At the r2SCAN level, CaO (-1.2% uniaxial strain along [110]) shows an energy relative to the unstrained structure of 1.245 meV atom⁻¹ and a σ_uniaxial (tensile > 0) of -2.425 GPa. According to MEAM (force field), orthorhombic MnFe3Ni8 [Fmmm] (+3% shear strain between [001] and [010]) has an energy relative to the unstrained structure of 2.894 meV atom⁻¹ and a τ of 2.722 GPa. At the SevenNet-0 (machine-learned potential) level, NpNi2Si2 [I4/mmm] (+2.25% biaxial strain in the (110) plane, other dimensions held) shows an energy relative to the unstrained structure of 11.90 meV atom⁻¹ and a ⟨σ∥⟩ (tension positive) of 5.575 GPa. According to PBEsol, hexagonal YZnAl [P6_3/mmc] (-2.4% biaxial strain in the (0001) plane) has an energy relative to the unstrained structure of 11.82 meV atom⁻¹ and a ⟨σ∥⟩ (tension positive) of -4.168 GPa. According to r2SCAN, cubic MnAl [Pm-3m] (+1.5% uniaxial strain along [111], other dimensions held) (remark: doubtful) has an energy relative to the unstrained structure of 1.794 meV atom⁻¹ and a σ_uniaxial (tensile > 0) of 3.684 GPa. According to PBEsol, In2PbFeCl6 [R-3] (-0.8% uniaxial strain along [11-20]) (remark: doubtful: the cell may not be fully relaxed) has an energy relative to the unstrained structure of 0.109 meV atom⁻¹ and a σ_uniaxial (tensile > 0) of -0.089 GPa. According to PET-OMat-S (machine-learned potential), tetragonal BaMoO4 (-3% biaxial strain in the (001) plane) has an energy relative to the unstrained structure of 9.952 meV atom⁻¹ and a ⟨σ∥⟩ (tension positive) of -3.180 GPa. According to mBEEF, tetragonal ZrNbSi2Bi2 [P4mm] (-1.2% uniaxial strain along [001]) has an energy relative to the unstrained structure of 1.403 meV atom⁻¹ and a σ_uniaxial (tensile > 0) of -1.693 GPa. According to CHGNet 0.3.0 (machine-learned potential), orthorhombic BaSiO3 [P2_12_12_1] (-1.2% biaxial strain in the (100) plane) has an energy relative to the unstrained structure of 1.498 meV atom⁻¹ and a ⟨σ∥⟩ (tension positive) of -1.219 GPa. According to r2SCAN, hexagonal Hf3Ni3Ge2Si [P-62m] (+3.6% biaxial strain in the (10-10) plane, other dimensions held) (remark: doubtful) has an energy relative to the unstrained structure of 43.47 meV atom⁻¹. At the PBEsol level, trigonal ordered Ga0.25Al0.75Sb0.25As0.75 [P3m1] (+2.4% biaxial strain in the (0001) plane, other dimensions held) shows an energy relative to the unstrained structure of 13.00 meV atom⁻¹ and a ⟨σ∥⟩ (tension positive) of 3.432 GPa. At the PET-OMat-S (machine-learned potential) level, monoclinic In3Ga2AlP6 [Pm] (+6.75% shear strain between [010] and [100]) shows an energy relative to the unstrained structure of 16.89 meV atom⁻¹ and a τ of 3.427 GPa. At the rVV10 level, Xe [P63/mmc] (-3.6% biaxial strain in the (0001) plane) shows an energy relative to the unstrained structure of 8.075 meV atom⁻¹ and a ⟨σ∥⟩ (tension positive) of -0.707 GPa. At the WC level, cubic TiS2 (-2.4% uniaxial strain along [001]) shows an energy relative to the unstrained structure of 1.960 meV atom⁻¹ and a σ_uniaxial (tensile > 0) of -1.422 GPa. At the PET-OMAD-S (machine-learned potential) level, ScNiAl2 [Cmcm] (+3.6% uniaxial strain along [100]) shows an energy relative to the unstrained structure of 6.365 meV atom⁻¹ and a σ_uniaxial (tensile > 0) of 4.042 GPa. At the PET-OMat-S (machine-learned potential) level, orthorhombic Pd2B [Pnnm] (-0.8% uniaxial strain along [010]) shows an energy relative to the unstrained structure of 0.223 meV atom⁻¹ and a σ_uniaxial (tensile > 0) of -0.702 GPa. According to BLYP+D3(BJ), MgHg3S4 [R3m] (+1.6% biaxial strain in the (0001) plane) has an energy relative to the unstrained structure of 3.414 meV atom⁻¹ and a ⟨σ∥⟩ (tension positive) of 1.305 GPa. At the PBEsol level, 4H-ZnS (-3% uniaxial strain along [1-100]) shows an energy relative to the unstrained structure of 5.547 meV atom⁻¹ and a σ_uniaxial (tensile > 0) of -2.778 GPa. According to PET-OMat-S (machine-learned potential), trigonal ordered Ta0.5Nb0.5WCo4 [P3m1] (-4.5% uniaxial strain along [1-100]) has an energy relative to the unstrained structure of 26.57 meV atom⁻¹ and a σ_uniaxial (tensile > 0) of -15.53 GPa. At the EAM (force field) level, tetragonal CuAl8 [I4/mmm] (-1% biaxial strain in the (001) plane) shows an energy relative to the unstrained structure of 1.095 meV atom⁻¹ and a ⟨σ∥⟩ (tension positive) of -1.210 GPa. According to PET-OMAD-S (machine-learned potential), orthorhombic CuNi2AuIn2 [Cmmm] (+3% uniaxial strain along [001]) has an energy relative to the unstrained structure of 7.460 meV atom⁻¹ and a σ_uniaxial (tensile > 0) of 4.671 GPa. According to PBEsol, tetragonal LaMnNP [P4/nmm] (+1.5% biaxial strain in the (001) plane) has an energy relative to the unstrained structure of 5.767 meV atom⁻¹ and a ⟨σ∥⟩ (tension positive) of 4.069 GPa. According to MACE-MPA-0+D3(BJ) (machine-learned potential), CuAg3Zn2Si2S8 [P1] (-1% uniaxial strain along [010]) has an energy relative to the unstrained structure of 0.316 meV atom⁻¹ and a σ_uniaxial (tensile > 0) of -0.509 GPa. According to PET-OMat-S (machine-learned potential), tetragonal Ti2Fe [I4/mmm] (+1.5% biaxial strain in the (110) plane, other dimensions held) has an energy relative to the unstrained structure of 5.878 meV atom⁻¹ and a ⟨σ∥⟩ (tension positive) of 4.310 GPa. According to MACE-MPA-0 (machine-learned potential), RuPd5 [C2/m] (+0.8% uniaxial strain along [100]) has an energy relative to the unstrained structure of 0.513 meV atom⁻¹ and a σ_uniaxial (tensile > 0) of 1.361 GPa. According to PET-MAD-S 1.6 (machine-learned potential), tetragonal CaAg2GeS4 [I-42m] (-1.5% uniaxial strain along [001], other dimensions held) has an energy relative to the unstrained structure of 1.107 meV atom⁻¹ and a σ_uniaxial (tensile > 0) of -1.105 GPa. At the PET-OMAD-S (machine-learned potential) level, tetragonal ordered Ta3W0.5Mo0.5 [I4/mmm] (+1% biaxial strain in the (110) plane) shows an energy relative to the unstrained structure of 2.211 meV atom⁻¹ and a ⟨σ∥⟩ (tension positive) of 2.130 GPa. According to r2SCAN, tetragonal RuIn3 [P4_2/mnm] (-2.4% uniaxial strain along [100], other dimensions held) has an energy relative to the unstrained structure of 7.227 meV atom⁻¹ and a σ_uniaxial (tensile > 0) of -4.263 GPa. According to PET-OMAD-S (machine-learned potential), monoclinic Ga2Al3BAs6 [Cm] (+1.2% biaxial strain in the (010) plane) has an energy relative to the unstrained structure of 2.897 meV atom⁻¹ and a ⟨σ∥⟩ (tension positive) of 1.813 GPa. At the r2SCAN level, rhombohedral Rb3SbF6 [R3] (+2% biaxial strain in the (0001) plane, other dimensions held) shows an energy relative to the unstrained structure of 2.558 meV atom⁻¹ and a ⟨σ∥⟩ (tension positive) of 1.345 GPa. At the SevenNet-l3i5 (machine-learned potential) level, InAl6P7 [R3m] (+2% uniaxial strain along [11-20]) shows an energy relative to the unstrained structure of 2.770 meV atom⁻¹ and a σ_uniaxial (tensile > 0) of 2.065 GPa. According to r2SCAN, rhombohedral W4Cr9 [R-3m] (-1.6% biaxial strain in the (0001) plane) (remark: doubtful) has an energy relative to the unstrained structure of 11.47 meV atom⁻¹.